Calculated properties

InRbTe2 (C2/c, #15); r2SCAN+rVV10; crystal density: 4.65 g/cm^3; formation energy with respect to competing phases: 28 meV per atom; energy of cohesion: 2.99 eV atom⁻¹
In2TeO6 (P321, #150); r2SCAN+rVV10; crystal density: 6.82 g/cm^3; formation energy with respect to competing phases: -91 meV per atom; energy of cohesion: 4.42 eV atom⁻¹
La29As24Te4Se3 (C2/m, #12); r2SCAN+rVV10; crystal density: 5.87 g/cm^3; formation energy with respect to competing phases: 34 meV per atom; energy of cohesion: 5.43 eV atom⁻¹; total DOS at the Fermi energy: 0.08 per eV per atom
ScCuBaS3 (Cmcm, #63); DFT (r2SCAN); crystal density: 4.43 g/cm^3; formation energy with respect to competing phases: -67 meV per atom; energy of cohesion: 5.03 eV atom⁻¹
BiBa3KTe2 (Cc, #9); DFT (r2SCAN); crystal density: 5.20 g/cm^3; formation energy with respect to competing phases: 33 meV per atom; energy of cohesion: 3.55 eV atom⁻¹
Ca7GeTe8F48 (Imm2, #44); DFT (r2SCAN); crystal density: 3.13 g/cm^3; formation energy with respect to competing phases: 107 meV per atom; energy of cohesion: 4.04 eV atom⁻¹
Au2SiS3 (Cc, #9); r2SCAN+rVV10; crystal density: 6.86 g/cm^3; energy of cohesion: 3.90 eV atom⁻¹
Zr2TlCSe2 (P-3m1, #164); DFT (r2SCAN); crystal density: 7.43 g/cm^3; formation energy with respect to competing phases: 63 meV per atom; energy of cohesion: 5.46 eV atom⁻¹; total DOS at the Fermi energy: 0.31 per eV per atom